DFT results

| crystal | symmetry | case | functional | formation energy E_f [eV] |
|---|---|---|---|---|
| Zr4NiSn | P4/mcc | neutral Sn vacancy, 24-atom cell, from the pure elements | r²SCAN | 2.1 |